Computed values

N2H4 on bare hex-La2O3(0001), coverage 0.83 × 10¹⁴ cm⁻², molecular state | rev-vdW-DF2//r2SCAN+rVV10 | E_ads (negative for stable adsorption): -0.78 eV
(001)-oriented monoclinic HfO2 after surface hydroxylation (7.6 × 10¹⁴ OH/cm² in bridging sites), surface Hf atom (bonded to 6 O, and to N of the adsorbate; 1.1 Å below the adsorbate-free surface's top heavy atom) beside reacted Sn(NMe2)4 (turned into C8H25N4Sn (with H from the slab, on Hf and O)), adsorption density 0.95 nm⁻² | PBEsol ΔSCF on r2SCAN+rVV10 geometries (remark: its lab check passed, but had no case like this; other products may be lower; less sure for a transition metal in a compound) | hafnium 4f7/2 core-electron binding energy shift (ΔCEBE) from the same level in the substrate: 0.03 eV
a 6-atom Zn cluster on α-cristobalite SiO2(101) with 4.9 single silanols per nm², lowest form found, unreacted with the surface | rev-vdW-DF2 (remark: the same calculation in r2SCAN+rVV10 missed its lab check) | island binding energy per atom with respect to well-separated adatoms (> 0 if bound): 0.14 eV | formation energy per atom with respect to bulk metal: 0.84 eV | average binding energy per atom of the supported cluster, free-atom reference (positive = bound): 0.26 eV | fragmentation energy into adsorbed clusters of 4 and 2 atoms: 0.28 eV | fragmentation energy into adsorbed clusters of 3 and 3 atoms: 0.53 eV
the reaction Co(tmeda)Cl* → CoCl* + tmeda* on Co/Si-terminated CoSi(100) precovered with 15.4 Si per nm², 1.56 nm² cell, tmeda: tetramethylethylenediamine | rev-vdW-DF2 (remark: this method missed its lab check on clean surfaces' barriers; the saddle has no imaginary mode on a rigid slab; the surface itself rearranges; the layer is metastable; a lower path, on which other bonds change too, may exist; the clean surface was searched harder than the layer; DFT didn't follow the whole path; the saddle is mainly another motion than the bond's breaking; it binds differently on the clean surface; the clean surface's cell may differ in width) | difference in gas-referenced transition-state energy between the covered and clean surfaces (covered − clean): 0.80 eV
F-43m InP with [Pb_In] = 1.2×10²¹ cm⁻³ (6.25% of In sites), neutral dopant repeated periodically, cell clamped at the dopant-free r2SCAN+rVV10 lattice, SO coupling ignored | TASK on r2SCAN geometries (remark: not checked against measurements; its carriers are neither clearly free nor bound) | magnetic moment per dopant atom: 0.97 μ_B | local magnetic moment of Pb: 0.16 μ_B | magnetic moment μNN on the neighbors of Pb: 0.47 μ_B
bare (-111) surface of monoclinic ZrO2, C atom (in C3H7O; bonded to 3 H and C; one of 2 alike) of reacted Ti(OiPr)4 (split into C9H21O3Ti (on O and Zr) and C3H7O (on Zr)), adsorption density 0.56 nm⁻² | PBEsol ΔSCF on r2SCAN+rVV10 geometries (remark: its lab check passed, but had no case like this; other products may be lower) | EB(C 1s) (adsorbate-free surface E_vac = 0, calibrated to one experimental line): 289.49 eV
Al substituting for Si at the (211) twin boundary in C11b MoSi2, solute on the Si site 3.4 Å away from the interface plane, boundary area of 0.85 nm² per solute atom | DFT-r2SCAN (remark: not checked against measurements) | solute segregation energy, referenced to a substitutional site in bulk MoSi2 (negative values favour segregation): 0.08 eV
hydrogenated amorphous silicon (a-Si:H) containing 10% hydrogen (H12Si108 supercell), reaction Si-H + NH3 → Si-NH2 + H2 of one molecule with one Si-H bond, attack on Si at one representative 1.5 Å bond, its nearest-neighbour distances being 1.50 Å to H and 2.33, 2.35 and 2.48 Å to Si, with the outgoing H attached to 1 Si | PBE0-D3(BJ) on r2SCAN+rVV10 geometries (remark: barely checked against measurements; a learned potential made the glass; other bonds change too; probably about 0.2 eV too low, to judge by coupled cluster on molecules; the highest of 2 saddles; the molecule is no longer intact at the start) | reaction barrier measured from the molecule's most stable state beside the bond: 0.56 eV
amorphous InGaZnO4 surface with OH at an areal density of 6.9 nm⁻², C atom (in C3H7AlO; bonded to H, O and 2 C) of the adsorbed product of the step O-H* + O-AlMe(OiPr)* → (O)2Al(OiPr)* + CH4 (earlier: AlMe2(OiPr) monomer binds at O-H and loses Me as CH4), adsorption density 0.86 nm⁻² | HSE06 ΔSCF on r2SCAN+rVV10 geometries (remark: not checked against measurements; one small patch, and a learned potential made the glass; the surface is metastable, as it has a lower form; the product may have lower forms) | ΔEB(C 1s) relative to C bound to H, O and 2 C in the free Me2Al(OiPr) molecule: -0.41 eV
tetragonal copper dialuminide (CuAl2) (I4/mcm), freestanding (100) thin film (t = 1.1 nm), 11 atomic planes, both surfaces truncated at the Al plane 1.09 Å above the next Al plane, ordered array of 3.5 Cl adatoms per nm² on the upper surface | DFT-r2SCAN (remark: partly reconstructed from the ideal cut) | optimized spacing between layers 1 and 2, counted from the top surface: 0.966 Å | optimized spacing between layers 2 and 3, counted from the top surface: 0.775 Å | optimized spacing between layers 3 and 4, counted from the top surface: 1.096 Å
reaction Rh(acac)(cod)* → Rh(cod)* + acac* on Rh(211) precovered with 7.9 O per nm², 1.78 nm² cell, acac: acetylacetonate, cod: 1,5-cyclooctadiene | rev-vdW-DF2 (remark: this method missed its lab check on clean surfaces' barriers; the surface itself rearranges; only an estimate, as no saddle converged) | forward activation barrier from the adsorbed reactant: 0.53 eV
reaction Ru(Me-amd)2(CO)2* → Ru(Me-amd)2(CO)* + CO* on Ru(10-15) precovered with 5.9 NH per nm², 1.69 nm² cell, Me-amd: N,N'-dimethylacetamidinate | rev-vdW-DF2 (remark: this method missed its lab check on clean surfaces' barriers; the layer rearranges into a higher form than its reference, and a lower one may exist; the search may have missed a lower arrangement of the layer) | forward activation barrier from the adsorbed reactant: 0.34 eV | difference in gas-referenced transition-state energy between the covered and clean surfaces (covered − clean): 2.67 eV